DFT results

| Compound | Space group | Case | Theory | Remark | Result |
|---|---|---|---|---|---|
| coesite (SiO2) | C2/c | Zn substituting for Si (site 1 of 2), 1 in 8 | WC | - | total magnetization of the cell 2 μB; largest on-site spin moment 0.463 μB |
| HfZr2TiS8 | P3m1, No. 156 | vanadium incorporated on the titanium sublattice, on 1 of 4 sublattice sites | r2SCAN+D3(BJ)-ATM | - | total magnetization of the cell 1 μB; largest on-site spin moment 1.206 μB |
| MgTe | F-43m | P substituting for Mg, 1 in 16 | PBEsol | - | total magnetization of the cell 1 μB; largest on-site spin moment 0.433 μB |
| In2Al3P4Sb | Cm | neutral Al-on-P antisite (next to 1 Al and 3 In), 30-atom cell | r2SCAN | doubtful: the moment doesn't fit the electron count, so bands are partly filled on this k-mesh | total magnetization of the cell 0.808 μB; largest on-site spin moment 0.130 μB |
| Cd5ZnS5Te | P3m1 | Ag substituting for Cd (site 3 of 5), 1 in 20 | PBEsol | doubtful: the moment doesn't fit the electron count, so bands are partly filled on this k-mesh | total magnetization of the cell 0.531 μB; largest on-site spin moment 0.050 μB |
| In5AlP5Sb | P3m1, No. 156 | point defect Si_P (site 2 of 5), on 1 of 15 sublattice sites | r2SCAN+D3(BJ) | doubtful: the moment doesn't fit the electron count, so bands are partly filled on this k-mesh | total magnetization of the cell 0.555 μB; largest on-site spin moment 0.051 μB |
| Bi2Se2ClI | P3m1 | Ti substituting for Bi (6-fold site), 1 in 8 | rVV10 | - | total magnetization of the cell 1 μB; largest on-site spin moment 0.854 μB |
| zinc telluride | - | point defect Pt_Zn, on 1 of 16 sublattice sites | r2SCAN | doubtful | total magnetization of the cell 1.94 μB; largest on-site spin moment 0.624 μB |
| ZrSSe | Pmn21, No. 31 | neutral point defect V_S (site 2 of 2), simulation box of 24 atoms | r2SCAN+D3(BJ) | doubtful: the moment doesn't fit the electron count, so bands are partly filled on this k-mesh | total magnetization of the cell 1.773 μB; largest on-site spin moment 0.236 μB |
| α-P3N5 | C2/c | Ge substituting for P (site 1 of 2), 1 in 12 | HLE17 | - | total magnetization of the cell 1 μB; largest on-site spin moment 0.260 μB |
| Li3H3N2 | Pm, No. 6 | point defect S_N (4-fold site), on 1 of 8 sublattice sites | PBEsol | doubtful | total magnetization of the cell 0.001 μB; largest on-site spin moment 0.000 μB |
| γ-indium monoselenide | R3m, No. 160 | point defect Li_Se (site 1 of 2), on 1 of 14 sublattice sites | HSE06 | doubtful | total magnetization of the cell 0.250 μB; largest on-site spin moment 0.022 μB |
| BiRhF6 | R-3, No. 148 | point defect Co_Rh, on 1 of 4 sublattice sites | r2SCAN | - | total magnetization of the cell 3.999 μB; largest on-site spin moment 3.096 μB |
| calcium titanate | Imma, No. 74 | point defect P_O (4-fold site), on 1 of 24 sublattice sites | r2SCAN+D3(BJ)-ATM | - | total magnetization of the cell 1 μB; largest on-site spin moment 0.427 μB |
| CaY2Se4 | P2/m | P substituting for Se (5-fold site), 1 in 16 | vdW-DF-cx | doubtful: the moment doesn't fit the electron count, so bands are partly filled on this k-mesh | total magnetization of the cell 0.874 μB; largest on-site spin moment 0.426 μB |
| Ba3V2O8 | R-3m | Lu substituting for V, 1 in 4 | r2SCAN | - | total magnetization of the cell 0.000 μB |
| K3CrO8 | I-42m | neutral O interstitial, 24-atom cell | PBEsol+U | - | total magnetization of the cell 2 μB; largest on-site spin moment 1.399 μB |
| ilmenite-type lithium niobate | - | point defect K_Nb, on 1 of 8 sublattice sites | r2SCAN | - | total magnetization of the cell 2 μB; largest on-site spin moment 0.421 μB |
| niobium diarsenide | C2/m, No. 12 | point defect Cr_Nb, 16.7% Cr doping | r2SCAN | doubtful | total magnetization of the cell 1.018 μB |
| YScN2 | C2, No. 5 | neutral point defect V_Sc (site 3 of 3), simulation box of 36 atoms | CAM-B3LYP | doubtful | total magnetization of the cell 3 μB |
| CoFeNiO4 | Imma, No. 74 | neutral point defect V_O (next to 2 Co, 1 Fe and 1 Ni), simulation box of 28 atoms | r2SCAN | doubtful: the run may have ended in a false, metastable or unconverged electronic or spin state | total magnetization of the cell 32 μB |
| Ca4IrO6 | R-3c | Si substituting for O, 1 in 24 | r2SCAN+rVV10 | - | total magnetization of the cell 2 μB; largest on-site spin moment 0.424 μB |
| LaYSiO5 | Pc | In substituting for Si (site 1 of 2), 1 in 4 | MGGAC | - | total magnetization of the cell 1 μB; largest on-site spin moment 0.540 μB |
| Be2STe | I-42d, No. 122 | point defect As_S, on 1 of 8 sublattice sites | PBEsol | doubtful | total magnetization of the cell 0.256 μB; largest on-site spin moment 0.061 μB |